B2GP-PLYP-D3(BJ)//ωB97X-D3(BJ) predicts that the gas-phase bond fission of Si(O)H2 yielding Si(O)H + H (remark: not checked against measurements) has an energy required to break the bond at T = 0 K of 3.43 eV.

CCSD(T)//ωB97X-D3(BJ) gives the loss of NH3 from AlH(NH3) to give AlH in the gas phase (remark: not checked against measurements) an energy required to break the bond at T = 0 K of 0.52 eV.

PBE0-D3(BJ)//ωB97X-D3(BJ) gives the gas-phase dissociation iPrNH2 → CH3CH(CH2)NH2 + H (parent molecule: isopropylamine) (remark: not checked against measurements) an energy required to break the bond at T = 0 K of 4.18 eV.

ωB97M-V//ωB97X-D3(BJ) predicts that the gas-phase dissociation HfF4(thf) → HfF4 + THF (thf: tetrahydrofuran) (remark: not checked against measurements) has an energy required to break the bond at T = 0 K of 1.07 eV.

PBE0-D3(BJ)//ωB97X-D3(BJ) predicts that the gas-phase bond fission of WH2Cl yielding WH2 + Cl (remark: not checked against measurements) has an energy required to break the bond at T = 0 K of 4.42 eV.

CCSD(T)//ωB97X-D3(BJ) gives the gas-phase dissociation SbH2(SMe) → SbH2 + SMe (remark: not checked against measurements) an energy required to break the bond at T = 0 K of 2.33 eV.

B2GP-PLYP-D3(BJ)//ωB97X-D3(BJ) gives the gas-phase bond fission of CFClI2 yielding CFI2 + Cl (remark: not checked against measurements) an energy required to break the bond at T = 0 K of 3.05 eV.

PBE0-D3(BJ)//ωB97X-D3(BJ) predicts that the unimolecular gas-phase decomposition of Rh(CO) to Rh + CO (remark: not checked against measurements; a ground state's spin is unsure; an atom's spin-orbit lowering may be too small) has an energy required to break the bond at T = 0 K of 2.19 eV.